First-principles data

cubic KTO, -0.5% biaxial strain parallel to (110); HSE06 (remark: doubtful); harmonic mean of the directional hole effective masses 1.421 m0
Zr4O4TeS3 in I4mm; r2SCAN; harmonic mean of the directional hole effective masses 0.552 m0; median photon energy of the optical transitions 5.151 eV
C4H9N5 in C2/c, -1% biaxial strain in the (001) plane; r2SCAN (remark: doubtful); harmonic mean of the directional hole effective masses 3.670 m0
orthorhombic CS2 (carbon disulfide) in Cmce, #64, pressure: 2 GPa; r2SCAN-L (remark: doubtful); harmonic mean of the directional hole effective masses 1.040 m0
orthorhombic SnGe2SiO8 in Cmmm, #65, under uniaxial strain of +1.6% in the [010] direction; r2SCAN; harmonic mean of the directional hole effective masses 1.456 m0; ΔE vs. the undeformed cell 3.086 meV/atom; tension-positive uniaxial stress 6.830 GPa
cubic Ba4N2S in Fd-3m, #227; PBEsol; harmonic mean of the directional hole effective masses 5.028 m0
In3Al3P4As2 in P3m1, +3% biaxial strain in the (0001) plane; AM05; harmonic mean of the directional hole effective masses 0.212 m0
triclinic C4H5N3Se in P-1, #2, lattice parameters set to C4H5N3S values; HSE03+SOC (remark: doubtful); harmonic mean of the directional hole effective masses 2.721 m0
orthorhombic PbH3Br in Cmc2_1, #36, pressure: 7.5 GPa; r2SCAN-L; harmonic mean of the directional hole effective masses 0.712 m0
monoclinic V2OH2F2 in C2/c, #15, strained +3.6% in shear between [010] and [001]; optB88-vdW (remark: doubtful); harmonic mean of the directional hole effective masses 4.081 m0
tetragonal KCuSe in P4/nmm, #129; WC (remark: doubtful); harmonic mean of the directional hole effective masses 0.308 m0
monoclinic Li5PO5 in C2/m, #12; PBEsol (remark: doubtful); harmonic mean of the directional hole effective masses 1.843 m0